r²SCAN+U predicts that BaNpO$_2$(PO$_4$)·H$_2$O in P2$_1$/c, monoclinic has a magnetic moment per atom of 0.08 μB per atom. r²SCAN+U predicts that CuPtSbO6 in C2/c has a magnetic moment per atom of 0.00 μB per atom.